Computed values

With HSE06 on r2SCAN geometries, we obtain for an O atom (bonded to 2 Ga and 2 Zn at 1.87 to 2.17 Å) in amorphous In-Ga-Zn-O (In:Ga:Zn = 1:2:1) (defect-free, melt-quenched sample 2) (remark: such values missed their lab check; a learned potential made the glass) a ¹⁷O QCC (C_Q) of 3.17 MHz.
Calculations on Na at an Ta site in a-Cu50Ta50 (mean of the per-site values) with r²SCAN (remark: not checked against measurements; a learned potential made the glass; some hops differ from the host atom's; only 1 site gave a value; sites were chosen for an easy hop of the host's atom) yield a binding energy with an adjacent tantalum vacancy, positive when binding is favorable of 1.31 eV.
Calculations on Se-site As in free-standing InSe single layer with HSE06 (remark: a charge is only barely stable; such values missed their lab check) yield a (+1/0) thermodynamic transition level above the valence band edge of 0.00 eV, a (+1/0) thermodynamic transition level below the conduction band edge of 2.27 eV and a charge-state transition energy E(+1/0) on the absolute vacuum scale of -6.43 eV.
Calculations on an O atom (bonded to 1 Ga and 3 Zn; 2.76 Å from the defect) at interstitial H (charge -1; as a hydroxyl; nearest metals Zn at 2.5 Å, Ga at 2.6 Å, Zn at 2.6 Å, Zn at 2.6 Å and Zn at 2.6 Å) in Ga-Zn-O in the amorphous phase (Ga:Zn at. ratio 1:1) with LAK on r2SCAN geometries (remark: such values missed their lab check; a learned potential made the glass; it may ionize in a larger cell; metals trap two of the electrons, and in HSE06 such forms are almost never as stable as charge +1; includes a lasting rearrangement of the glass) yield a ¹⁷O QCC (C_Q) of -2.24 MHz.
Calculations on 2L MoS2 (3R, AbA/BcB) (biaxial strain ε = +2%, site order: bottom to top, uppercase = anion) with r2SCAN+rVV10 (remark: not checked against measurements) yield a VBM at Γ relative to the vacuum level above of -5.615 eV, a contribution of layer 1 from the bottom to the valence band maximum of 46 %, a contribution of layer 2 from the bottom to the valence band maximum of 54 %, a CBM energy at the K point referenced to the top-surface vacuum level of -4.772 eV, a share of the CBM partial charge density in layer 1 from the bottom of 100 % and a share of the CBM partial charge density in layer 2 from the bottom of 0.00 %.
With harmonic transition-state theory on RPBE//rev-vdW-DF2, we obtain for the surface step Mo(CH3)Br3* + H* → MoBr3* + CH4* on the (110) face of molybdenum (remark: the path may rise further; only an estimate, as no saddle converged; a reactant or product has no intact minimum) a log10 of the forward rate constant in s⁻¹ at 200 °C, per site at unit coverages of 4.1, a log10 of the forward rate constant in s⁻¹ at 300 °C, per site at unit coverages of 5.8 and a log10 of the forward rate constant in s⁻¹ at 400 °C, per site at unit coverages of 7.1.
Calculations on the reaction O-H* + Ru(tmm)(CO)3 → O-Ru(CO)3(tmm·H)* (Ru(tmm)(CO)3 = tricarbonyl(trimethylenemethane)ruthenium) at a full inhibitor layer of bis(dimethylamino)dimethylsilane (bound by SiMe2(NMe2)2 + H* → SiC4H12N* + C2H7N; 2.3 per nm²), less one molecule per cell, on hydroxylated monoclinic ZrO2(-111), with 4.5 bridging OH per nm² (1.33 nm² cell, gas at 10 Pa) with transition-state theory on rev-vdW-DF2//r2SCAN+rVV10 (remark: not checked against measurements; the product can fall back, so it assumes a further step that takes 1 s; with estimated vibrations) yield a log10 of the net rate per site in s⁻¹ at 150 °C, ignoring competing reactions of -12.5, a log10 of the net rate per site in s⁻¹ at 250 °C, ignoring competing reactions of -12.7 and a log10 of the net rate per site in s⁻¹ at 350 °C, ignoring competing reactions of -12.8.
Calculations on Y on Mo's site in free-standing monolayer 2H-MoTe2 with HSE06 (remark: such sites, shapes and spins missed their lab check) yield a Bader charge of the Y atom in charge state -1 of 1.65 e, a shortest Y–Te interatomic distance at charge -2 of 2.92 Å and a Bader charge of the Y atom in charge state -2 of 1.64 e.
With r2SCAN-D4//ωB97X-D3(BJ), we obtain for I-atom loss on electron ionization of gaseous ZrOI2 (products: ZrOI⁺ + I + 2 e⁻) (remark: not checked against measurements; includes a large, rough spin-orbit shift) a thermodynamic energy threshold E_thr at 0 K of 10.68 eV.
With transition-state theory on optB88-vdW//r2SCAN+rVV10, we obtain for tricarbonyl(trimethylenemethane)ruthenium adsorbed on a full inhibitor layer of octylphosphonic acid (bound by OctPO3H2 + OH* → PC8H18O3* + H2O; 0.7 per nm²) on methylated amorphous SiO2 (a model of SiOCH), with 2.8 Si-CH3 and 1.4 OH per nm² (1.45 nm² cell, gas at 10 Pa) (remark: not checked against measurements; one patch of a glass that a learned potential made; the slab may have a lower form; with estimated vibrations) a log10 of the equilibrium fractional coverage by the intact molecule at 250 °C, ignoring reactions of -6.0.
Calculations on Al on Zr's site in a stack of orthorhombic Hf0.5Zr0.5O2 between TiN(111) electrodes with 5.6 more O per nm² (3.1 Å from the electrode's outer plane at interface 2, in the orthorhombic Hf0.5Zr0.5O2, at a site bonded to 6 O, 6.3×10¹³ per cm²) with LAK (remark: one site in one model; not checked against measurements) yield an E_form at the electrode's EF, chemical potentials from fcc Al and hcp Zr of 0.53 eV.
Calculations on interstitial hydrogen in amorphous indium gallium oxide (In:Ga = 1:5) (average over samples, Fermi energy at the conduction band bottom, with respect to ½H2) with HSE06 (remark: a learned potential made the glass; the activation energy is too high, to judge by measurements) yield a sum of the lowest formation energy and the long-range migration barrier, charge +1 of 0.85 eV.
With BEEF-vdW on rev-vdW-DF2 geometries, we obtain for an ordered monolayer of the phosphonic acid C18H39O3P (R-PO(OH)2 → RPO3H* + H*, R = octadecyl, H* on a surface anion) on bare rutile SnO2(110) (remark: not checked against measurements; sensitive to the slab's thickness; a small difference, which magnifies errors; at one density or more, a proton has passed between the heads, so the equation gives their average form; at one density or more, protons moved, so the layer isn't quite the equation's product) a reaction energy ΔEr per molecule inserted into the monolayer (from 2.33 to 3.11 molecules/nm², negative if downhill) of -2.8 eV.
With transition-state theory on r2SCAN+rVV10, we obtain for the reaction C2H5O* + H2O → EtOH + OH* at a full inhibitor layer of ethanol (bound by EtOH → C2H5O* + ½ H2; 5.7 per nm²) on clean Ru(0001) (in-plane cell area 1.57 nm², pressure of the gas 10 Pa) (remark: this method missed its lab check on layers' densities and losses; a barrierless path may exist) a base-10 logarithm of the reverse rate coefficient in s⁻¹ at 250 °C of 13.0 and a log10 of the reaction probability per surface collision at 250 °C of -3.0.
Calculations on the (6 -1 1)-oriented surface of cubic ruthenium aluminide in No. 221 (unreconstructed, vicinal to Al-ended (100), second lowest-energy edge termination in PBEsol at midway chemical potentials, whose least coordinated atom is Al with 4 neighbours, with 1 more Al atom per period than the crystal and its terraces would have) with PBEsol (remark: not checked against measurements) yield a surface formation energy (chemical potentials midway between the pure elements' limits) of 1.89 J m⁻².
Calculations on Ge-H scission by F⁻(aq) (SiGe model cluster: GeH(SiH3)2-H) (adduct-free direct pathway, 1 M etchant, 3 added explicit waters) with DLPNO-CCSD(T)/CBS//B3LYP-D4 plus ωB97M-V/SMD solvation (remark: this method missed its lab check; ωB97M-V's barriers for Ge and SiGe are far above those from measured etch rates) yield a Gibbs free energy of activation ΔG‡ at 25 °C for the greatest climb from the reactants or any previously reached minimum of 201.1 kJ/mol and a log10 of the Eyring rate constant per bond (s⁻¹) at 25 °C and 1 M etchant of -22.4.